- anatase titanium(IV) oxide, nitrogen replacing oxygen adjacent to nitrogen replacing oxygen: DFT-HSE06 (remark: a level of N_O–N_O may be missing) net magnetic moment of the defect with charge +4 0 μB, net magnetic moment of the defect with charge +2 0 μB, net magnetic moment of the defect with charge -2 0 μB
- rubidium bismuth telluride (RbBi5Te8) in No. 12, vacant bismuth site, crystallographic site 4i, (x, y, z) = (0.2, 0, 0.85): DFT-HSE06 ε(3+/+) − Ev 0.21 eV, Ec − ε(3+/+) 0.97 eV, ε(+/-) − Ev 0.52 eV, Ec − ε(+/-) 0.65 eV, ε(-/3-) − Ev 0.60 eV, Ec − ε(-/3-) 0.57 eV
- InAsSe3 in Cmc21, Se vacancy, site 4a at 0 0.08 0.34: DD-RSH-CAM (remark: further charges may be stable) ε(2+/0) − Ev 1.02 eV, Ec − ε(2+/0) 0.23 eV, ε(0/2-) − Ev 1.12 eV, Ec − ε(0/2-) 0.13 eV
- YAgTe2 in P-421m, F on Te's site: DFT-HSE06 (remark: further charges may be stable) ε(+/-) − Ev 1.33 eV, Ec − ε(+/-) 0.12 eV
- YPdGa in Pnma, (101) surface, ending in YPd over Y: DFT-r2SCAN surface energy σ 1.16 J m⁻²
- Cu2SiSeS2 in Imm2, Se on S's site, in the growth that favours it most: r2SCAN with HSE06 band edges formation energy ΔEf with the Fermi level at the center of the bandgap 0.12 eV
- 4H-carborundum in No. 186, fluorine replacing carbon: DFT-HSE06 (remark: shallow levels aren't counted) maximum stable defect charge q 3 e, lowest stable charge state -1 e
- manganic fluoride in No. 15, (10-1) surface plane, outermost layer F, subsurface MnF: r2SCAN+U sphere-integrated magnetisation of the outermost manganese atoms 3.15 μB
- Y-Co-Ga compound YCoGa in No. 62, (001) surface plane, outermost layer Y, subsurface Ga: DFT-r2SCAN sphere-integrated magnetisation of the outermost cobalt atoms 1.05 μB
- BaLa2O4 in Fd-3m, Mg on La's site, in the growth that favours it most: r2SCAN with HSE06 band edges energy of formation for net charge +1 with the electron chemical potential at the VBM 1.59 eV, energy of formation for net charge 0 with the electron chemical potential at the VBM 2.81 eV, energy of formation for net charge -1 with the electron chemical potential at the VBM 3.82 eV
- ordered Ga0.25Al0.75Sb in No. 215, antimony-on-aluminum antisite defect: DFT-HSE06 ε(2+/+) − Ev 0.58 eV, Ec − ε(2+/+) 0.55 eV, ε(+/0) − Ev 0.94 eV, Ec − ε(+/0) 0.18 eV
- Ag2HgSnTe2Se2 in No. 42, (010) surface plane, outermost layer HgSnSe2, subsurface Ag2Te2: r2SCAN+rVV10 electron work function 5.34 eV
- strontium yttrate in No. 227, interstitial hydrogen atom, in the growth regime where the defect forms most readily: r2SCAN with HSE06 band edges energy of formation for net charge +1 with the electron chemical potential at the VBM -1.56 eV, energy of formation for net charge -1 with the electron chemical potential at the VBM 5.78 eV
- C49 hafnium disilicide in No. 63, selenium dissolved at low concentration: DFT-r2SCAN (remark: it replaces Si; with a chemical potential of 0.0 eV for the replaced atom) ΔH_sol (elemental solute reference) 0.77 eV
- hexagonal MnPtGa, (0001) surface plane, outermost layer Mn, subsurface PtGa and, on the other side, outermost layer PtGa, subsurface Mn: DFT-r2SCAN averaged surface energy E_surf 1.27 J m⁻², tensile surface stress averaged over both faces and all in-plane directions 1.4 N/m
- Ag2BeSnSe4 in I-42m, Sn on Ag's site, in the growth that favours it most: r2SCAN+rVV10 with HSE06 band edges (remark: further charges may be stable) energy of formation for net charge +1 with the electron chemical potential at the VBM 1.16 eV
- SrSc2(SeO3)4 in No. 2, lanthanum replacing strontium, in the growth regime where the defect forms most readily: r2SCAN with HSE06 band edges formation energy ΔEf with the Fermi level at the center of the bandgap 1.00 eV
- beta-gallium sesquioxide in No. 12, interstitial silver atom: r2SCAN with HSE06 band edges zero-phonon line (ZPL) for electron capture at q = +2 3.02 eV, reorganisation energy λ for electron capture by a centre of charge +2 0.70 eV, free-to-bound emission peak (radiative electron capture, initial q = +2) 2.32 eV, PL FWHM (300 K, electron capture, initial charge +2) 0.56 eV
- perovskite-type LuRh3B, (100) surface plane, outermost layer Rh2B, subsurface LuRh and, on the other side, outermost layer LuRh, subsurface Rh2B: DFT-r2SCAN averaged surface energy E_surf 2.25 J m⁻², tensile surface stress averaged over both faces and all in-plane directions 1.6 N/m
- Sc2TeSe2 in Immm, Zr on Sc's site: DFT-HSE06 ε(+/0) − Ev 1.24 eV, Ec − ε(+/0) 0.10 eV
- 4H-AlN in P63mc, interstitial H: r2SCAN with HSE06 band edges ε(+/-) − Ev 3.07 eV, Ec − ε(+/-) 2.24 eV
- Ti-V-Ru compound Ti2V2Ru in No. 139, (101) surface plane, outermost layer Ti, subsurface V: DFT-r2SCAN surface energy σ 2.56 J m⁻²
- barium lanthanum ruthenium oxide (Ba3LaRu2O9) in No. 194, (0001) surface plane, outermost layer a half layer of La, subsurface 3 O, from the bulk band edges: DFT-r2SCAN electron affinity (EA) 1.36 eV
- barium yttrium scandium sulfide (Ba3YScS6) in No. 167, (11-20) surface plane, outermost layer 2 Ba, subsurface 2 S: r2SCAN+rVV10 mean tensile surface stress (τ11 + τ22)/2 0.4 N/m